First-principles data

an extra Ag atom in amorphous Cu50Zr50 (relaxed from the largest voids, mean over sites) was studied in RPBE on r2SCAN geometries (remark: not checked against measurements; a learned potential made the glass; other atoms move most in some hops), where its saddle-point energy of the lowest-barrier hop relative to bulk Ag equals 1.41 eV.